| formula | symmetry | case | method | remark | isotropic ²⁹Si hyperfine coupling a [MHz] | axial ²⁹Si hyperfine coupling b (A∥ = a + 2b) [MHz] |
|---|---|---|---|---|---|---|
| diamond cubic silicon | Fd-3m | complex of a substitutional Ge atom and a substitutional Zn atom, charge +1, spin 3/2, about C3v symmetry, nucleus: Si with 3 Si at 2.34 Å and 1 Zn at 2.44 Å, 2.44 Å from the atom with the most spin, mean of 3 alike | DD-PBE0 on HSE06 geometries | the ground state is unsure; probably depends on the cell's size; sensitive to the k-mesh; the isotropic part lacks core polarization | -14.1 | -8.15 |
| sinoite (disilicon dinitride oxide) | - | N vacancy defect, charge 0, spin 1/2, about C1 symmetry, nucleus: Si with 1 O at 1.62 Å and 3 N at 1.72 to 1.73 Å, 3.04 Å from the atom with the most spin | DD-PBE0 on HSE06 geometries | a lower, rearranged state exists; the state is in doubt; the isotropic part lacks core polarization | -26.6 | -1.83 |
| 4H-silicon carbide | - | complex of a Mg substitutional on Si and a C vacancy defect, 4H polytype, charge -1, spin 1/2, on the hexagonal site of C and the quasi-cubic site of Si, about Cs symmetry, nucleus: Si with 4 C at 1.88 to 1.89 Å, 6.26 Å from the atom with the most spin, mean of 2 alike | r²SCAN on HSE06 geometries | the isotropic part lacks core polarization | -17.1 | -1.28 |
| alpha-quartz silica | P3_221 | complex of an As substitutional on Si and a C substitutional on Si, charge 0, spin 1/2, about C1 symmetry, nucleus: Si with 4 O at 1.61 to 1.62 Å, 3.18 Å from the atom with the most spin | r²SCAN on HSE06 geometries | this charge is never the stable one; the isotropic part lacks core polarization | -2.58 | -1.90 |
| wurtzite aluminum nitride | P6_3mc | Si substitutional on N, charge 0, spin 1/2, about C1 symmetry, nucleus: Si with 4 Al at 2.22 to 2.27 Å, part of the defect and with the most spin | PBEsol on HSE06 geometries | the isotropic part lacks core polarization | -20.8 | -66.8 |
| beta-silicon nitride | - | Mn substitutional on Si, charge 0, spin 3/2, about Cs symmetry, nucleus: Si with 4 N at 1.69 to 1.74 Å, 2.97 Å from the atom with the most spin, mean of 2 alike | PBEsol on HSE06 geometries | the isotropic part lacks core polarization | -8.65 | -0.73 |
| zircon-type hafnium silicate | - | N substitutional on O, charge +3, spin 1, about C1 symmetry, nucleus: Si with 4 O at 1.58 to 1.77 Å, 2.4 Å from the atom with the most spin | DD-PBE0 on HSE06 geometries | this charge is never the stable one; a lower, rearranged state exists; the isotropic part lacks core polarization | -20.6 | -2.32 |
| zinc-blende SiGe | - | Ge vacancy defect, an ordered alloy, charge -1, spin 1/2, about Cs symmetry, nucleus: Si with 3 Ge at 2.42 to 2.46 Å, with the most spin | r²SCAN on HSE06 geometries | a lower, rearranged state exists; the state is in doubt; the ground state is unsure; the isotropic part lacks core polarization | -385 | -24.4 |